Calculations on La2Ru2Ga (space group C2/c) with hybrid DFT (HSE06) yield an average DOS within approximately ±0.4 eV of the Fermi level of 0.383 states/eV per atom. Calculations on phosphorus replacing nitrogen in V3AsN (space group Cmcm) (1 out of 6) with DFT (LDA) yield an average DOS within approximately ±0.4 eV of the Fermi level of 0.927 states/eV per atom. With DFT (LDA), we obtain for arsenic replacing selenium (site 4 of 4) in VMo2NbSe8 (space group P-6m2) (1 out of 24) (remark: doubtful) an average DOS within approximately ±0.4 eV of the Fermi level of 0.408 states/eV per atom, a spin polarization ratio near the Fermi energy of -5.38 % and a net μ_spin per cell of 1.917 Bohr magnetons. With DFT-PBEsol, we obtain for a neutral Pt-on-As antisite in Pt5GaAs (space group P4/mmm) (28-atom cell) an average DOS within approximately ±0.4 eV of the Fermi level of 0.505 states/eV per atom. With hybrid DFT (HSE06), we obtain for Nb3S4 (space group P63/m) an average DOS within approximately ±0.4 eV of the Fermi level of 0.314 states/eV per atom. With hybrid DFT (HSE06), we obtain for zirconium replacing scandium (site 2 of 2) in Sc6GeSe2S3 (space group C2/m) (1 out of 18) an average DOS within approximately ±0.4 eV of the Fermi level of 0.345 states/eV per atom. Calculations on Y5ScSb6 (space group C2/m) with BLYP yield an average DOS within approximately ±0.4 eV of the Fermi level of 0.151 states/eV per atom. Calculations on cobalt replacing copper in AgCuIn4 (space group Fmmm) (1 out of 4) with DFT (LDA) yield an average DOS within approximately ±0.4 eV of the Fermi level of 0.436 states/eV per atom. Calculations on Sc2CS (space group R-3m) with DFT (r2SCAN) yield an average DOS within approximately ±0.4 eV of the Fermi level of 0.051 states/eV per atom. Calculations on TiPtTe4 (space group P-3m1) with HSE12s yield an average DOS within approximately ±0.4 eV of the Fermi level of 0.294 states/eV per atom. With SOGGA11, we obtain for gallium replacing gold (site 1 of 3) in Mg4YAu5 (space group P4/mmm) (1 out of 20) an average DOS within approximately ±0.4 eV of the Fermi level of 0.365 states/eV per atom. Calculations on Pt2Al3 (space group P-3m1) with rev-vdW-DF2 yield an average DOS within approximately ±0.4 eV of the Fermi level of 0.198 states/eV per atom. With DFT (r2SCAN), we obtain for silver replacing copper (12-fold site) in Cu7Al6 (space group R-3m) (1 out of 28) (remark: doubtful) an average DOS within approximately ±0.4 eV of the Fermi level of 0.284 states/eV per atom. Calculations on lead replacing tantalum in MAX-phase Ta2GaC (1 out of 16) with OFR2 yield an average DOS within approximately ±0.4 eV of the Fermi level of 0.379 states/eV per atom. Calculations on silicon replacing indium in CsCl-type RhIn (space group Pm-3m) (doped with 6.25% silicon) with SCAN+rVV10 yield an average DOS within approximately ±0.4 eV of the Fermi level of 0.517 states/eV per atom. With WC, we obtain for RhAl6Ge2 (space group P31m) an average DOS within approximately ±0.4 eV of the Fermi level of 0.246 states/eV per atom.